NiCN2 [Cmcm]
functional: BLYP
remark: doubtful: it includes the strain energy of another functional's geometry
energy of formation: 0.17 eV/atom

ordered K₀.₅Na₀.₅Mg₀.₂₅Zn₀.₇₅P [Fmm2], +3% uniaxial strain along [100], other dimensions held
functional: r2SCAN+D3(BJ)-ATM
energy relative to the unstrained cell: 5.418 meV/atom
uniaxial stress, positive in tension: 2.627 GPa

MgLa3Y2 [P4/mmm], +0.75% uniaxial strain along [110]
functional: DFT-r2SCAN
remark: doubtful: it relaxed to a cell whose proportions differ from the given one's by over 8%
density of states within about 0.2 eV of the Fermi level: 1.404 states/eV per atom
energy relative to the unstrained cell: 0.057 meV/atom
uniaxial stress, positive in tension: 0.175 GPa

Pb5Si3 [Pm]
functional: DFT (LDA)
remark: doubtful: it includes the strain energy of another functional's geometry
energy of formation: 0.47 eV/atom

ordered SrSe₀.₈Te₀.₂ [I4/m]
functional: PET-MAD-S 1.6 (machine-learned potential)
energy of formation: -2.32 eV/atom

PdLiKCl₆ [P312]
functional: PBEsol+DMFT
calculated band gap: 2.14 eV

AlGaNbTi [Pmmm]
functional: DFT-HSE06
remark: without LO-TO splitting
top optical phonon: 329 cm-1

Co₄Fe₃Ge₂ [P3̄m1]
functional: DFT-HSE06
density of states within about 0.2 eV of the Fermi level: 0.175 states/eV per atom
spin polarisation near the Fermi level: 7.94 %
largest spin moment on one atom: 3.337 μB